[GGA-PBEsol] Co2GeWO7 (Cm), keeping the Co2SnWO7 lattice: largest local spin magnetic moment μ_spin = 2.504 μ_B